Simulation summary

Compound, Space group, Method, Result
MgAg2TeS4, Imma, r2SCAN meta-GGA, interband imaginary permittivity ε″ at 3 eV 13; interband imaginary permittivity ε″ at 5 eV 5.3
Re3NiLa5O16, P-1, r2SCAN+U, number of electrons in occupied 5d states per Re atom 4.3; Re 5d-band center vs. VBM (occupied states) -5.45 eV; number of electrons in occupied 2p states per O atom 4.8; O 2p-band center vs. VBM (occupied states) -4.56 eV